Simulation summary

Q: What does TASK give for N_O near the a-Al2O3/a-InGaZn4O7 interface (depth in a-Al2O3 = 0.3 Å, relative to interface 1) (remark: one site in one model; the glass itself may hold the carrier; includes a wider rearrangement of the stack; the same calculation in HSE06 missed its lab check)?
A: The transition level above valence band of amorphous InGaZn4O7 (+4/+2) is 0.08 eV and the transition level above valence band of amorphous InGaZn4O7 (+2/+1) is 0.28 eV.

Q: What does r²SCAN give for a Ga atom (bonded to 4 O; 3.95 Å from the defect) at an O vacancy holding one H (charge +1; as H on metal; the missing O was bonded to 1 In, 1 Ga and 1 Zn; nearest metals Zn at 1.8 Å, In at 2.0 Å, Ga at 2.5 Å, Ga at 3.3 Å and In at 3.7 Å) in amorphous InGaZnO4 quenched at 3 K/ps (remark: such values missed their lab check; a learned potential made the glass)?
A: The quadrupole coupling C_Q of ⁷¹Ga is -20.9 MHz and the field-gradient asymmetry η is 0.59.

Task: estimate the r2SCAN on HSE06 geometries result for Ir on the Si site (Ir_Si) in α-quartz silicon(IV) oxide (charge -1, spin 1, about C2 symmetry, nucleus: O with 1 Si at 1.60 Å and 1 Ir at 1.94 Å, 1.94 Å from the atom with the most spin, mean of 2 alike) (remark: in a test radical the isotropic part was over 25% off the all-electron value).
Answer: isotropic ¹⁷O hyperfine coupling a -8.28 MHz and axial ¹⁷O hyperfine coupling b (A∥ = a + 2b) -8.00 MHz

Task: estimate the r²SCAN result for Sb on Si's site next to interstitial O in zinc-blende SiGe in F-43m (an ordered alloy, charge -1, Cs symmetry, local vibrational mode: the 5th highest of 8, mostly of atoms other than the defect's O).
Answer: harmonic wavenumber 428 cm-1

Task: estimate the r²SCAN result for the 13 O atoms (those within 4 Å of the defect) at an O vacancy (charge 0; the missing O was bonded to 4 In; nearest metals In at 1.9 Å, In at 2.2 Å, In at 2.3 Å, In at 2.7 Å and In at 3.9 Å) in In-Ga-Zn oxide (amorphous, 4:1:1 metal atomic ratio) (remark: not checked against measurements; a learned potential made the glass).
Answer: mean initial-state O 1s binding-energy shift (relative to the same atoms without the defect) 0.01 eV

Task: estimate the dielectric-dependent range-separated hybrid r2SCAN result for interstitial rhenium within the layer of free-standing single-layer 2H-MoS2 (remark: the same atoms are lower as another defect; such values missed their lab check).
Answer: transition level above valence band (+1/0) 1.17 eV, transition level below conduction band (+1/0) 1.58 eV, transition level relative to the vacuum level (+1/0) -5.49 eV, transition level above valence band (0/-1) 2.23 eV, transition level below conduction band (0/-1) 0.52 eV and transition level relative to the vacuum level (0/-1) -4.43 eV

Task: estimate the r2SCAN+rVV10 result for the reaction CH3Cl(g) → CH3* + Cl* (dissociative adsorption; CH3 goes to the C atom and Cl to the Si atom) at two bonded surface atoms (bare Si and bare C) on 4H-SiC(11-20) slab with the remaining surface sites capped by H atoms (A_cell = 1.07 nm²).
Answer: change in the cell's outward dipole (at the transition state, from the surface before the step) 0.35 e Å and change in the cell's outward dipole (with the products adsorbed, from the surface before the step) -0.05 e Å

Q: What does HSE06 give for B on Si's site next to Te on Si's site in diamond cubic Si in Fd-3m (charge 0, spin 1/2, about Cs symmetry, nucleus: Si with 4 Si at 2.36 Å, 4.5 Å from the atom with the most spin) (remark: the cell is far too small for this state; sensitive to the k-mesh)?
A: The net spin on the atom (in its Voronoi cell) is 0.002 electrons and the net s spin on the atom (in its PAW sphere) is 0.002 electrons.

Task: estimate the LAK on r2SCAN geometries result for an O atom (bonded to 1 In and 3 Ga at 1.94 to 2.29 Å) in amorphous In-Ga-O with In:Ga = 1:2 (defect-free, melt-quenched sample 3) (remark: such values missed their lab check; a learned potential made the glass).
Answer: quadrupole coupling C_Q of ¹⁷O 3.01 MHz

Task: estimate the optB88-vdW//rev-vdW-DF2 result for Al(CH3CH(CH2)CH3)2(iPr-amd) adsorbed on Al-terminated NiAl(100) (iPr-amd: N,N'-diisopropylacetamidinate) (remark: the same calculation in rev-vdW-DF2 missed its lab check on binding energies).
Answer: harmonic free energy of adsorption at 10 Pa (200 °C) -0.44 eV, harmonic free energy of adsorption at 10 Pa (300 °C) -0.06 eV and harmonic free energy of adsorption at 10 Pa (400 °C) 0.31 eV

Q: What does PBEsol with a finer k-mesh on r2SCAN+rVV10 geometries give for a shorted capacitor of polar (Pca21) ZrO2 (001) between W(110) electrodes (8 cation planes thick, bcc W strained to fit the film, abrupt single-domain model, polarization counted from cubic fluorite, with 1/2 H added for each outermost cation at its top interface, polarized away from the top interface) (remark: not checked against measurements; includes any change in the interface's reconstruction)?
A: The energy change from the stoichiometric interface (relative to H2 at 0 K, uncorrected) is -0.54 eV per H added.

Q: What does rev-vdW-DF2 give for the band of the rock of CH3 bonded to N (mixed with the antisymmetric N-C stretch of CH3 bonded to N; the 4th highest in wavenumber of 4 such; one mode per cell) at the reacting site after the step SiMe3(NMe2) → SiMe3* + NMe2* on pristine Cu(110) slab (1.1 nm² per periodic cell) (remark: not checked against measurements; the product may have lower forms)?
A: The infrared intensity (per cell, field normal to the surface) is 0.0 km/mol.